Calculated properties

## K2CaMgF6 (Fm-3m)
DFT (r2SCAN) results
V/N: 14.7 Å^3/atom